First-principles data

tetragonal NaTlBi2 [P4/mmm, no. 123] was studied in r²SCAN+rVV10, where its crystallographic density Dx equals 9.13 g cm⁻³, its atomisation energy per atom equals 2.34 eV per atom and its DOS at the Fermi level equals 0.386 per eV per atom. AgNbBr3Cl3 [C2] was studied in r²SCAN+rVV10, where its crystallographic density Dx equals 3.97 g cm⁻³, its ΔE vs. competing phases equals 29 meV per atom and its atomisation energy per atom equals 3.38 eV per atom.